First-principles data

With LAK on r2SCAN geometries, we obtain for an O atom (bonded to 4 In and 1 Zn; 2.66 Å from the defect) at an O vacancy holding one H (charge -1; as H on metal; the missing O was bonded to 2 In and 2 Zn; nearest metals Zn at 2.0 Å, In at 2.3 Å, In at 2.4 Å, Ga at 2.5 Å and Zn at 2.6 Å) in amorphous indium gallium zinc oxide with an atomic ratio of In:Ga:Zn = 3:1:1 (remark: such values missed their lab check; a learned potential made the glass; it may ionize in a larger cell; metals trap two of the electrons, and in HSE06 such forms are almost never as stable as charge +1) a quadrupole coupling C_Q of ¹⁷O of -2.06 MHz.
Calculations on an O atom (bonded to 2 In, 1 Ga and 1 Zn; 2.97 Å from the defect) at an O vacancy holding one H (charge -1; as H on metal; the missing O was bonded to 2 In and 1 Ga; nearest metals Ga at 1.7 Å, In at 1.8 Å, In at 2.2 Å, Ga at 3.3 Å and Zn at 3.5 Å) in amorphous InGaZnO4 (cooled at 3 K/ps) with HSE06 on r2SCAN geometries (remark: such values missed their lab check; a learned potential made the glass; it may ionize in a larger cell; metals trap two of the electrons, and in HSE06 such forms are almost never as stable as charge +1; the sign means little, as η is near 1) yield a quadrupole coupling C_Q of ¹⁷O of 2.68 MHz.